Simulation summary

[r2SCAN] Al2SiTe (I-42d), (110) surface, 14.7 Å film: electron affinity = 4.39 eV
[PBEsol] Cl6MnSnTl2 (R-3), (11-20) slab, 11.1 Å film (remark: not the ground state): electron affinity = 3.80 eV
[PBEsol] ClGdO3Se (Pnma), (010) slab, 7.0 Å film: electron affinity = 4.25 eV
[PBEsol] BaI4 (P-1), (010) surface, 15.7 Å film: electron affinity = 4.18 eV
[r2SCAN+rVV10] InTaOBr4 (C2), sheet, 2 layers: electron affinity = 5.16 eV
[PBEsol] B-O5Ta2, (001) slab, 10.7 Å film: electron affinity = 5.61 eV [measured: O5Ta2 (phase not stated): electron affinity = 3.2 eV]
[HISS] BiFSe2Sr (P4/nmm), isolated sheet, 2 layers: electron affinity = 4.73 eV
[HSE06] RbLiZnO2 (I-4m2), (100) surface, 3.5 Å film: electron affinity = 1.69 eV